Computed values

We ran HSE06 on Ge on Zr's site next to Sc on Zr's site in monoclinic ZrO2 in P21/c (charge 0, spin 1/2, about C1 symmetry, nucleus: Zr with 7 O at 2.04 to 2.33 Å, 2.17 Å from the atom with the most spin) (remark: a lower, rearranged state exists; the isotropic part is numerically unsure by about 3 MHz; the isotropic part lacks core polarization) and found that its isotropic component of the ⁹¹Zr hyperfine tensor is 13.5 MHz.
When a short-circuited W(110)/Hf0.5Zr0.5O2(001)/W(110) capacitor with a polar Pca2_1 film (8-cation-plane film, ordered cation arrangement, bcc W electrodes strained in-plane to match the film, sharp interfaces, single domain, P referenced to the cubic fluorite phase and pointing up, O interstitial between cation planes 2 and 3 counted from the bottom, 1 per 79 Å², charge-neutral supercell) is calculated with RPBE on r2SCAN+rVV10 geometries (remark: not checked against measurements; the added atom left the layer that it was put in), the ΔEf(added O), O2 reference at 0 K, uncorrected is -0.57 eV.
When the S_N-Hf_Al associate in AlN (charge 0, spin 1, about C3v symmetry, nucleus: Al with 4 N at 1.86 to 1.96 Å, 2.78 Å from the atom with the most spin, mean of 3 alike) is calculated with HSE06 (remark: the isotropic part lacks core polarization), the smallest-magnitude principal component of A(²⁷Al) is 4.00 MHz, the principal ²⁷Al hyperfine coupling of second-largest magnitude is 4.33 MHz and the aluminum-27 A-tensor principal value with the largest magnitude is 5.48 MHz.
We ran r2SCAN on a Ga atom (bonded to 4 O; to 5 O without the defect; 2.61 Å from the defect) at interstitial H (charge -1; as a hydroxyl; nearest metals Zn at 2.4 Å, Ga at 2.5 Å, Ga at 2.5 Å, Ga at 2.6 Å and Zn at 3.3 Å) in In-Ga-Zn oxide (amorphous, 2:1:3 metal atomic ratio) (remark: not checked against measurements; a learned potential made the glass; metals trap two of the electrons, and in HSE06 such forms are almost never as stable as charge +1; includes a lasting rearrangement of the glass; without the cell's charged background, about 0.2 eV higher per unit of positive charge; with the core hole its sign may differ) and found that its Ga 1s XPS binding energy shift (initial-state approximation) referenced to the mean of all Ga sites in the defect-free film is -0.27 eV and its ΔEB(Ga 1s, initial state) with respect to the same site in the defect-free cell is -0.15 eV.